DFT results

| Formula | Symmetry | Theory | Mean electron mass [m_e] |
|---|---|---|---|
| KCu$_{2}$PSe$_{4}$ | I222 | rSCAN | 0.66 |